Calculated properties

r2SCAN meta-GGA gives YHfPt₄Si₂ (P-6m2, hexagonal) an electron-phonon resistivity at 300 K of 12.6 μΩ cm.
DFT (PBEsol) gives Ba₂Ag (R-3m, rhombohedral) an electron-phonon resistivity at 300 K of 62.0 μΩ cm.